DFT results

compound	space group	functional	formation enthalpy [eV per atom]
cesium barium calcium fluoride (CsBa$_{2}$CaF$_{7}$)	P4/mbm	DFT (r2SCAN)	-3.9
manganese iron germanide (Mn$_{8}$FeGe)	I4$_{1}$/amd	DFT (r2SCAN)	0.0
lanthanum copper sulfide (LaCuS$_{2}$)	P2$_{1}$/c	r2SCANh	-1.8
SnThPo	P4/nmm	r2SCAN+rVV10	-0.9
Tl3NbSe4	I-43m	DFT (r2SCAN)	-0.7
rubidium vanadium chloride (RbVCl$_{3}$)	P6$_{3}$/mmc	HSE06+D3	-2.1
niobium ruthenium osmium germanide (Nb$_{3}$RuOs$_{2}$Ge$_{3}$)	Ima2	DFT (r2SCAN)	-0.4
Ba2NF	R-3m	DFT (r2SCAN)	-2.0